[r²SCAN] Cr₅In₃Si₂ (P1̄): average volume per atom = 16.9 Å³/atom
[r²SCAN] CaBeB₄O₈ (P2₁): computed minimum direct band gap = 6.91 eV
[r²SCAN+rVV10] BiSi2O4 (P2221): average volume per atom = 17.1 Å³/atom
[r²SCAN+rVV10] YBiSnO₆ (P3̄1c): mass per unit volume = 6.95 g/cm^3, ΔE vs. competing phases = 65 meV atom⁻¹, cohesive energy of the solid = 5.17 eV atom⁻¹